We ran MACE-MPA-0 (machine-learned potential) on the (100) facet of ordered HgSe$_{0.8}$Te$_{0.2}$ in I$\bar{4}$m2 (film 4.4 angstroms in thickness) and found that its surface energy is 0.08 J/m2. We ran GGA-PBEsol on the (001) facet of S in Pm$\bar{3}$m (film 5.1 angstroms in thickness) and found that its mean distance to the nearest neighbour is 2.538 Å, its distance between the film's outermost nuclei is 2.665 Å and its shortest distance between two atoms is 2.538 Å.